formula & case & functional & remark & result \\
\hline
gas-phase reaction AlMeCl2 + NH3 → AlMeCl(NH2) + HCl & - & CCSD(T)//PBE0-D3(BJ) & not checked against measurements & reaction enthalpy at 298 K 59.6 kJ/mol \\
gas-phase reaction Si(nBu)(NMe2)3 → SiH(NMe2)3 + C4H8 & C4H8: 1-butene & CCSD(T)//PBE0-D3(BJ) & not checked against measurements & reaction enthalpy at 298 K 117.5 kJ/mol \\
the gas-phase reaction Hf(OiPr)4 + H2S → Hf(OiPr)3(SH) + iPrOH & - & ωB97M(2)//PBE0-D3(BJ) & not checked against measurements & reaction enthalpy at 298 K 35.4 kJ/mol \\
gas-phase oxidative addition RhCp + H2O → RhHCp(OH) & - & CCSD(T)//ωB97X-D3(BJ) & the same calculation in ωB97M-V missed its lab check on transition metals' reaction enthalpies & reaction enthalpy at 298 K -125.5 kJ/mol \\
gas-phase reaction Nb(OEt)5 + SiH4 → NbH(OEt)4 + SiH3(OEt) & - & ωB97M(2)//PBE0-D3(BJ) & not checked against measurements & reaction enthalpy at 298 K 43.1 kJ/mol \\
metathesis reaction HfI4 + Al(CH3)3 → Hf(CH3)I3 + Al(CH3)2I in the gas phase & - & CCSD(T)//ωB97X-D3(BJ) & not checked against measurements & reaction enthalpy at 298 K 15.4 kJ/mol \\
gas-phase reaction GeMe3(O2CH) → GeHMe3 + CO2 & - & ωB97M-V//PBE0-D3(BJ) & not checked against measurements & reaction enthalpy at 298 K 44.6 kJ/mol; Gibbs energy of reaction at 298 K and 1 bar 4 kJ/mol; Gibbs energy of reaction at 500 K and 1 bar -24 kJ/mol; Gibbs energy of reaction at 700 K and 1 bar -53 kJ/mol \\
gas-phase reaction Ga(iPr)3 + HF → Ga(iPr)2F + C3H8 & - & ωB97M-V//PBE0-D3(BJ) & - & reaction enthalpy at 298 K -133.8 kJ/mol; Gibbs energy of reaction at 298 K and 1 bar -144 kJ/mol; Gibbs energy of reaction at 500 K and 1 bar -151 kJ/mol; Gibbs energy of reaction at 700 K and 1 bar -158 kJ/mol \\
gas-phase reaction Al(C2H5)2(EtCp) → Al(C2H5)2(CH3) + cyclo[C(CH2)CHCHCHCH] & - & optB88-vdW//PBE0-D3(BJ) & not checked against measurements & reaction enthalpy at 298 K 137.1 kJ/mol \\
MoCl4 + HCOOH → Mo(HCOO)Cl3 + HCl (gas-phase protonolysis) & - & ωB97M-V//ωB97X-D3(BJ) & this method missed its lab check on transition metals' reaction enthalpies & reaction enthalpy at 298 K 7.7 kJ/mol; Gibbs energy of reaction at 100 °C and 1 bar 13.7 kJ/mol; Gibbs energy of reaction at 200 °C and 1 bar 14.8 kJ/mol; Gibbs energy of reaction at 300 °C and 1 bar 15.6 kJ/mol; Gibbs energy of reaction at 400 °C and 1 bar 16.3 kJ/mol \\
the gas-phase reaction Ga(OtBu)3 → Ga(OH)(OtBu)2 + Me2C=CH2 & - & r2SCAN-D4//PBE0-D3(BJ) & not checked against measurements & reaction enthalpy at 298 K 65.9 kJ/mol \\
the gas-phase reaction SiMe3(OMe) + H2O → SiMe2(OH)(OMe) + CH4 & - & r2SCAN-D4//PBE0-D3(BJ) & - & reaction enthalpy at 298 K -116.7 kJ/mol \\
gas-phase reaction CH2CHCCH → CHCCCH + H2 & - & CCSD(T)//PBE0-D3(BJ) & not checked against measurements & reaction enthalpy at 298 K 171.5 kJ/mol \\
the gas-phase reaction SiBr3CH3 → SiBr2CH3 + Br & - & ωB97M(2)//PBE0-D3(BJ) & not checked against measurements & reaction enthalpy at 298 K 388.9 kJ/mol \\
metathesis reaction MoO2Br2 + AlCl3 → MoO2BrCl + AlBrCl2 in the gas phase & - & ωB97M-V//ωB97X-D3(BJ) & not checked against measurements & reaction enthalpy at 298 K 5.6 kJ/mol; Gibbs energy of reaction at 100 °C and 1 bar -0.3 kJ/mol; Gibbs energy of reaction at 200 °C and 1 bar -2.0 kJ/mol; Gibbs energy of reaction at 300 °C and 1 bar -3.6 kJ/mol; Gibbs energy of reaction at 400 °C and 1 bar -5.2 kJ/mol \\
the gas-phase protolysis TiBr4 + (CH3)3CNH2 → Ti((CH3)3CNH)Br3 + HBr & - & PBE0-D3(BJ)//ωB97X-D3(BJ) & the same calculation in ωB97M-V missed its lab check on transition metals' reaction enthalpies & reaction enthalpy at 298 K 35.9 kJ/mol \\
metathesis reaction Al(CH3)2Cl + SiH2Cl2 → Al(CH3)Cl2 + SiH2ClCH3 in the gas phase & - & PBE0-D3(BJ)//ωB97X-D3(BJ) & not checked against measurements & reaction enthalpy at 298 K -69.2 kJ/mol \\
the gas-phase reaction Ru(EtCp)Et(CO)2 + NH3 → Ru(EtCp)(NH2)(CO)2 + C2H6 & - & PBE0-D3(BJ) & not checked against measurements & reaction enthalpy at 298 K 15.4 kJ/mol; reaction entropy at 298 K and 1 bar 12 J/(mol K) \\
gas-phase reaction Si(OiPr)4 + NH3 → Si(NH2)(OiPr)3 + iPrOH & - & ωB97M(2)//PBE0-D3(BJ) & not checked against measurements & reaction enthalpy at 298 K 56.7 kJ/mol \\
gas-phase reaction Al(CH3O)Cl2 → Al(HCHO)Cl + HCl & - & r2SCAN+rVV10//PBE0-D3(BJ) & not checked against measurements & reaction enthalpy at 298 K 379.3 kJ/mol \\
gas-phase reaction InCl2(OEt) → InHCl2 + MeCHO & - & ωB97M(2)//PBE0-D3(BJ) & not checked against measurements & reaction enthalpy at 298 K 75.3 kJ/mol \\
Ru(C6H6) + CH3CH2I → Ru(C2H5)(C6H6)I (gas phase, oxidative addition) & - & PBE0-D3(BJ)//ωB97X-D3(BJ) (ωB97X-V for some structures) & the same calculation in ωB97M-V missed its lab check on transition metals' reaction enthalpies & reaction enthalpy at 298 K -292.6 kJ/mol \\
the gas-phase silylation TiBr4 + SiHCl3 → Ti(SiCl3)Br3 + HBr & - & PW6B95-D3(BJ)//ωB97X-D3(BJ) & not checked against measurements & reaction enthalpy at 298 K 150.1 kJ/mol \\
gas-phase reaction Rh(hfac)3 + H2 → RhH(hfac)2 + Hhfac & hfac: hexafluoroacetylacetonato & ωB97M-V//PBE0-D3(BJ) & not checked against measurements & reaction enthalpy at 298 K 61.7 kJ/mol; Gibbs energy of reaction at 298 K and 1 bar 31 kJ/mol; Gibbs energy of reaction at 500 K and 1 bar 9 kJ/mol; Gibbs energy of reaction at 700 K and 1 bar -12 kJ/mol \\
the gas-phase reaction MoOF4 + SiCl(OSiH3)3 → MoOClF3 + SiF(OSiH3)3 & second reactant: a molecular model of a chloride; surface modeled: silica & CCSD(T)//ωB97X-D3(BJ) & not checked against measurements & reaction enthalpy at 298 K -39.5 kJ/mol \\
gas-phase reaction WHF3 → WF2 + HF & - & CCSD(T)//PBE0-D3(BJ) & not checked against measurements; spin-orbit coupling is treated only roughly; a ground state's spin is unsure & reaction enthalpy at 298 K 230.0 kJ/mol \\
gas-phase reaction Al(C2H5)3 → Al(C2H5)2 + C2H5 & - & PBE0-D3(BJ) & not checked against measurements & reaction enthalpy at 298 K 302.3 kJ/mol; reaction entropy at 298 K and 1 bar 187 J/(mol K) \\
the gas-phase ligand exchange HfCl4 + AlI3 → HfCl3I + AlClI2 & - & PBE0-D3(BJ)//ωB97X-D3(BJ) & not checked against measurements & reaction enthalpy at 298 K 7.5 kJ/mol \\
insertion MoOCl3(g) + SiCl2(g) → MoO(SiCl3)Cl2(g) & - & ωB97M-V//ωB97X-D3(BJ) & this method missed its lab check on transition metals' reaction enthalpies & reaction enthalpy at 298 K -169.5 kJ/mol; Gibbs energy of reaction at 100 °C and 1 bar -100.5 kJ/mol; Gibbs energy of reaction at 200 °C and 1 bar -81.1 kJ/mol; Gibbs energy of reaction at 300 °C and 1 bar -61.7 kJ/mol; Gibbs energy of reaction at 400 °C and 1 bar -42.3 kJ/mol \\
gas-phase reaction La(OiPr)3 → LaH(OiPr)2 + Me2CO & - & ωB97M-V//PBE0-D3(BJ) & not checked against measurements & reaction enthalpy at 298 K 228.5 kJ/mol; Gibbs energy of reaction at 298 K and 1 bar 176 kJ/mol; Gibbs energy of reaction at 500 K and 1 bar 137 kJ/mol; Gibbs energy of reaction at 700 K and 1 bar 99 kJ/mol \\
gas-phase reaction Ti(CH3CH(CH3)O)4 → Ti(CH3CH(CH3)O)3 + CH3CH(CH3)O & - & ωB97M(2)//PBE0-D3(BJ) & not checked against measurements & reaction enthalpy at 298 K 409.8 kJ/mol \\
the gas-phase reaction SiCl(CH3)3 + SiH(OSiH3)3 → Si(CH3)3(Si(OSiH3)3) + HCl & second reactant: a molecular model of a hydride; surface modeled: silica & PW6B95-D3(BJ)//ωB97X-D3(BJ) & not checked against measurements & reaction enthalpy at 298 K 122.1 kJ/mol \\